DFT results

Within hybrid DFT (HSE06), Co at the Cu position (Co_Cu) in SrCuBi in P6₃/mmc (1/8 substitution) is found to have a computed energy gap between occupied and unoccupied states of 0.106 eV, a M_tot per cell of 1.999 μ_B and a maximum local spin moment of 1.995 μ_B.